Calculated properties

crystal	case	theory	shortest nonbonded distance from adsorbate F to surface Ru [Å]	largest change in C-F bond length on adsorption [Å]
hexafluoroacetylacetone (enol) adsorbed on Ru(0001), with a full layer of H in fcc hollows	0.99 intact molecules per nm²	r2SCAN+rVV10	3.54	0.019